Simulation summary

formula & system & method & remark & ΔE_sol(Al) (corundum + H2O in, monoclinic ZrO2 out) [eV per Al] & dopant-induced shift in the vacuum-level step ΔE_vac (dopant side minus far side) [eV] \\
\hline
a free-standing (001) film of 6 cation layers cut from monoclinic (P21/c) ZrO2 & 2×1 cell, bare, doped with 1 Al for Zr and 1 interstitial H per 54 Å² cell, dopants in the second cation layer & PBEsol on r2SCAN+rVV10 geometries & not checked against measurements & 0.028 & -0.11 \\